Crystal, System, Theory, Remark, Final-state (screening) part of the N 1s shift (relative to the substrate's own line) [eV]
AlN(0001) with 0.75 ML OH and 0.25 ML H2O together capping every top Al atom, "N atom (bonded to 2 C and Hf) of intact adsorbed Hf(NMe2)4, at a coverage of 1.00/nm²", r²SCAN ΔSCF on r²SCAN+rVV10 geometries, "its lab check passed, but had no case like this; the slab has an unscreened polarization field; the surface is metastable, as it has a lower form; at best metastable, as a reacted form is lower", 0.58